Simulation summary

Task: estimate the SevenNet-0+D3(BJ) (machine-learned potential) result for SrTaSbO6 [F-43m].
Answer: volume per atom 13.7 Å3/atom

Q: What does MACE-MPA-0 (machine-learned potential) give for KAlRu2O6 [Imm2] ((001) in-plane biaxial strain of -1%)?
A: The volume per atom is 11.0 Å3/atom.